Simulation summary

According to PET-MAD-S 1.6 (machine-learned potential), a nanosheet of PbSb2Te4 has a mean in-plane stiffness (2D Young's modulus) of 52.09 N/m.
At the LDA level, a nanosheet of MoTe2 shows a mean in-plane stiffness (2D Young's modulus) of 92.64 N/m.
According to PBEsol, a sheet of GeSb2Te4 has a mean in-plane stiffness (2D Young's modulus) of 87.90 N/m.
According to PET-MAD-S 1.6+D3(BJ) (machine-learned potential), a nanosheet of Te2W has a mean in-plane stiffness (2D Young's modulus) of 64.37 N/m.
According to PBE, a nanosheet of PtS2 has a mean in-plane stiffness (2D Young's modulus) of 79.86 N/m.
At the MACE-MPA-0 (machine-learned potential) level, a nanosheet of Re2S3Se shows a mean in-plane stiffness (2D Young's modulus) of 126.0 N/m.
At the PBEsol level, a sheet of GaSe shows a mean in-plane stiffness (2D Young's modulus) of 71.18 N/m.
According to PBE, a nanosheet of GaInS3 has a mean in-plane stiffness (2D Young's modulus) of 80.61 N/m.
According to PBE, a nanosheet of Se3TeW2 has a mean in-plane stiffness (2D Young's modulus) of 106.8 N/m.
At the PBE level, a nanosheet of SSeZr shows a mean in-plane stiffness (2D Young's modulus) of 66.45 N/m.
According to PBE+D3, a nanosheet of GaInTe2 has a mean in-plane stiffness (2D Young's modulus) of 48.40 N/m.
According to r²SCAN, a nanosheet of S2W has a mean in-plane stiffness (2D Young's modulus) of 148.1 N/m.
According to MACE-MPA-0 (machine-learned potential), a sheet of MoS2 has a mean in-plane stiffness (2D Young's modulus) of 145.5 N/m.
At the SevenNet-l3i5 (machine-learned potential) level, a nanosheet of SSeW shows a mean in-plane stiffness (2D Young's modulus) of 80.79 N/m.
At the rev-vdW-DF2 level, a nanosheet of S2Sn shows a mean in-plane stiffness (2D Young's modulus) of 66.07 N/m.
At the SevenNet-l3i5 (machine-learned potential) level, a nanosheet of GeSe shows a mean in-plane stiffness (2D Young's modulus) of 20.75 N/m.
At the PET-MAD-S 1.6 (machine-learned potential) level, a nanosheet of MoSeTe shows a mean in-plane stiffness (2D Young's modulus) of 91.10 N/m.
According to r²SCAN, a nanosheet of NbS2 has a mean in-plane stiffness (2D Young's modulus) of 83.19 N/m.
At the CHGNet 0.3.0 (machine-learned potential) level, a nanosheet of MoSSe shows a mean in-plane stiffness (2D Young's modulus) of 72.25 N/m.
According to PBE, a nanosheet of GaTe has a mean in-plane stiffness (2D Young's modulus) of 54.25 N/m.
At the PET-MAD-S 1.6 (machine-learned potential) level, a nanosheet of Sb2SeTe2 shows a mean in-plane stiffness (2D Young's modulus) of 52.93 N/m.
According to r²SCAN, a nanosheet of PbSe has a mean in-plane stiffness (2D Young's modulus) of 50.16 N/m.
At the PBE level, a nanosheet of Br4PbSn shows a mean in-plane stiffness (2D Young's modulus) of 14.63 N/m.
According to MACE-MPA-0 (machine-learned potential), a sheet of BiSbSeTe2 has a mean in-plane stiffness (2D Young's modulus) of 41.71 N/m.